Calculated properties

Compound  Space group  Case  Theory  Remark  Result
corundum (alumina)  -  defect pair of an aluminum monovacancy and an oxygen monovacancy, in its lowest form at each charge  DD-r2SCAN  the supercell may bias an open shell's anisotropy; not checked against measurements  slope of the formation energy with tensile biaxial strain in the (001) plane (charge 0) -83 meV/%; slope of the formation energy with tensile strain under uniaxial stress along [100] (charge 0, minimum over orientations) -76 meV/%; slope of the formation energy with tensile strain under uniaxial stress along [100] (charge 0, maximum over orientations) 12 meV/%
monoclinic hafnium oxide  P21/c  defect pair of fluorine at the oxygen position and fluorine at the oxygen position, in its lowest form at each charge  HSE06  the supercell may bias an open shell's anisotropy; not checked against measurements  slope of the formation energy with tensile biaxial strain in the (001) plane (charge -1, Fermi level at the valence band top) 4 meV/%; slope of the formation energy with tensile strain under uniaxial stress along [100] (charge -1, Fermi level at the valence band top) 35 meV/%